{"compound": "Na3ZrV2Se6", "space_group": "C2/m", "method": "r2SCAN", "formation enthalpy [eV per atom]": -1.34}
{"compound": "C11H11N9O3", "space_group": "No. 2", "method": "r2SCAN+rVV10", "formation enthalpy [eV per atom]": -0.16}
{"compound": "Sn4Zn3MgSr2", "space_group": "No. 115", "method": "r2SCAN", "formation enthalpy [eV per atom]": -0.43}
{"compound": "RuLiNaO3", "space_group": "No. 12", "method": "r2SCAN", "formation enthalpy [eV per atom]": -1.62}